Task: estimate the LAK on r²SCAN geometries result for a Zn atom (bonded to 4 O; 2.72 Å from the defect) at an O vacancy holding one H (charge -1; as H on metal; the missing O was bonded to 1 In, 1 Ga and 1 Zn; nearest metals Ga at 1.8 Å, Zn at 2.1 Å, In at 2.3 Å, Zn at 2.9 Å and Zn at 3.2 Å) in amorphous InGaZnO₄ with a low mass density of 5.24 g cm⁻³ (remark: such values missed their lab check; a learned potential made the glass; it may ionize in a larger cell; metals trap two of the electrons, and in HSE06 such forms are almost never as stable as charge +1; the sign means little, as η is near 1).
Answer: C_Q (e²qQ/h) of ⁶⁷Zn -13.8 MHz